α-cristobalite SiO2(101) with 4.9 single silanols per nm², reaction O-SiH3* + MeOH → O-SiH2(OMe)* + H2 (co-reactant's ligand exchange; following O-H* + SiH3(NiPr2) → O-SiH3* + HNiPr2; the grafted Si is bonded to one O of the surface), 1.63 nm² cell by transition-state theory on HSE06-D3(BJ)//r²SCAN+rVV10 (remark: r2SCAN+rVV10 missed its lab check on barriers; a higher saddle may lie on the way) -> log10 of the rate of crossing the barrier in s⁻¹ (from the gas at 1 Torr, per free site, 100 °C) -8.9, log10 of the rate of crossing the barrier in s⁻¹ (from the gas at 1 Torr, per free site, 200 °C) -7.1, log10 of the rate of crossing the barrier in s⁻¹ (from the gas at 1 Torr, per free site, 300 °C) -6.0, log10 of the rate of crossing the barrier in s⁻¹ (from the gas at 1 Torr, per free site, 400 °C) -5.1, log10 of the rate constant of crossing the barrier in s⁻¹ (from the adsorbed state, 100 °C) -7.2, log10 of the rate constant of crossing the barrier in s⁻¹ (from the adsorbed state, 200 °C) -3.5
H/Ge(110), reaction SiH3CH3(g) + H* → SiH2CH3* + H2(g) (exchange with a surface group; the two bonds swap partners) at a surface Ge atom, 1.36 nm² cell by transition-state theory on ωB97M-V//r²SCAN+rVV10 with a CCSD(T) cluster correction (remark: not checked against measurements) -> log10 of the rate of crossing the barrier in s⁻¹ (from the gas at 1 Torr, per free site, 300 °C) -18.3, log10 of the rate of crossing the barrier in s⁻¹ (from the gas at 1 Torr, per free site, 400 °C) -15.2, log10 of the rate of crossing the barrier in s⁻¹ (from the gas at 1 Torr, per free site, 500 °C) -12.8, log10 of the rate constant of crossing the barrier in s⁻¹ (from the adsorbed state, 300 °C) -10.2, log10 of the rate constant of crossing the barrier in s⁻¹ (from the adsorbed state, 400 °C) -6.9, log10 of the rate constant of crossing the barrier in s⁻¹ (from the adsorbed state, 500 °C) -4.4